Computed values

Task: estimate the r²SCAN result for zinc molybdate(110) surface (space group P2/c) (10.8 Å thick film).
Answer: ionization energy 8.4 eV

Task: estimate the GGA-PBEsol result for I6KMnSb(11-20) surface (space group P312) (11.3 Å thick film).
Answer: ionization energy 5.5 eV

Q: What does HSE12 give for a two-dimensional structure of HfSe4Ti (space group C2/m) (1 layer thick) (remark: doubtful: this k-mesh is coarse for a metal)?
A: The ionization energy is 5.9 eV.

Task: estimate the HSE06 result for GaInNSb(100) surface (space group Pmn21) (9.6 Å thick film).
Answer: ionization energy 5.0 eV

Task: estimate the GGA-PBEsol result for In5N4P(11-20) surface (space group R3m) (5.4 Å thick film).
Answer: ionization energy 5.0 eV

Task: estimate the r²SCAN+rVV10+SOC result for a two-dimensional structure of In2Se3Zr (space group P21/m) (2-layer).
Answer: ionization energy 4.2 eV

Task: estimate the rVV10 result for a two-dimensional structure of Al2Se5 (space group C2/m) (1 layer thick).
Answer: ionization energy 5.6 eV

Task: estimate the r²SCAN result for Cs3F6Ga(11-20) surface (space group R-3) (10.1 Å thick film) (remark: doubtful: the cells may differ in a second way, such as a distortion that only some of them made, so their differences needn't come from the stated change).
Answer: ionization energy 7.6 eV

Q: What does LDA give for Hg5S2Te3(100) surface (space group I-4m2) (6.7 Å thick film) (remark: doubtful: the cell's symmetry or starting geometry may have kept it from a lower structure)?
A: The ionization energy is 5.1 eV.

Task: estimate the HSE12s result for Mg2P2Sr(11-20) surface (space group P-3m1) (10.7 Å thick film).
Answer: ionization energy 4.6 eV

Q: What does HSE06+D3(BJ) give for a two-dimensional structure of C2CuF6O6S2 (space group P-1) (2-layer)?
A: The ionization energy is 8.6 eV.

Task: estimate the SCAN+rVV10 result for Cd3SeTe4Zn2(11-20) surface (space group R3m) (8.8 Å thick film).
Answer: ionization energy 5.6 eV

Q: What does r²SCAN give for AgSSe2SrY(110) surface (space group Cmcm) (7.8 Å thick film)?
A: The ionization energy is 5.3 eV.

Q: What does r²SCAN give for the (001) surface plane of mcbirneyite (copper(II) orthovanadate) (18.2 Å thick film)?
A: The ionization energy is 6.6 eV.

Task: estimate the optB88-vdW result for a two-dimensional structure of STeW (space group Imm2) (1 layer thick).
Answer: ionization energy 5.1 eV

Task: estimate the sX-LDA result for a (100)-cut slab of strontium trisulfide (~13 Å thick, outermost S replaced by Te).
Answer: ionization energy 5.7 eV

Q: What does r²SCAN give for the neutral point defect V_Mo (next to 1 S, 2 Se and 3 Te) in a sheet of Mo2SSeTe2 (36-atom simulation cell) (remark: doubtful)?
A: The ionization energy is 5.0 eV.

Q: What does TASK give for the (100) surface of CaAlSiN3 (space group P21) (9.8 Å film)?
A: The ionization energy is 3.5 eV.

Task: estimate the HISS result for Hg2SSe(110) surface (space group I-42d) (12.7 Å thick film).
Answer: ionization energy 6.2 eV

Task: estimate the r²SCAN result for Al5As2P2Sb(010) surface (space group Cm) (4.0 Å thick film).
Answer: ionization energy 5.9 eV

Q: What does r²SCAN give for the (100) surface of Cs3AuGe4 (space group Pmmn) (7.1 Å film)?
A: The ionization energy is 2.4 eV.

Task: estimate the vdW-DF2 result for the (010) surface of KO3I (space group P21/m) (6.4 Å film).
Answer: ionization energy 6.7 eV

Q: What does HSE06 give for a neutral H vacancy in a sheet of VSe2H (48-atom cell)?
A: The ionization energy is 6.0 eV.

Q: What does HSE12 give for I4In2Sr(100) surface (space group C2/m) (6.1 Å thick film)?
A: The ionization energy is 6.3 eV.

Task: estimate the LDA result for Al3As2P(010) surface (space group Cmc21) (10.3 Å thick film).
Answer: ionization energy 5.5 eV

Task: estimate the MS1 result for the (11-20) surface of InAl4AsSb4 (space group R3m) (6.5 Å film).
Answer: ionization energy 5.1 eV

Task: estimate the HSE06 result for the (010) surface of MgCdZn3Te5 (space group Imm2) (8.8 Å film).
Answer: ionization energy 5.9 eV

Q: What does HSE06+D3 give for a two-dimensional structure of MoS3TeW (space group Pm) (1 layer thick) (remark: doubtful)?
A: The ionization energy is 5.3 eV.

Task: estimate the HSEsol result for CaCs2F4(001) surface (space group I4/mmm) (22.1 Å thick film).
Answer: ionization energy 7.3 eV

Task: estimate the HSE06 result for Mg2STe4Zn3(11-20) surface (space group R3m) (8.6 Å thick film).
Answer: ionization energy 5.9 eV

Task: estimate the HSE06 result for BaGeIr(001) surface (space group P213) (6.7 Å thick film).
Answer: ionization energy 2.8 eV

Task: estimate the HSE06 result for BaP2SrZn(010) surface (space group Cmc21) (8.3 Å thick film).
Answer: ionization energy 2.5 eV